clean Pd(111), C atom (bonded to O and 2 C, and to Pd of the surface; C-O 1.33 Å, C-C 1.47 to 1.53 Å, C-surface Pd 2.12 Å) of intact adsorbed hexafluoroacetylacetone (enol), adsorption density 0.95 nm⁻²
functional: PBEsol ΔSCF on r2SCAN+rVV10 geometries
remark: its lab check passed, but had no case like this
binding energy of the C 1s photoemission line (zero at the Fermi level, calibrated using one measured line): 285.69 eV

SiO2/strained-Si0.75Ge0.25(110) (in-plane lattice constant of Si), added F atom (bonded to 1 Si at 1.60 Å; 0.5 Å into the amorphous SiO2 from the interface) at a Si dangling bond (backed by three Si, a centre of the Pb family) with added F (charge 0; 0.1 Å into the Si0.75Ge0.25 from the interface) in a stack
functional: DFT-HSE06
remark: one small model of the interface
ground-state intrinsic atomic orbital (IAO) charge on the fluorine atom: -0.53 e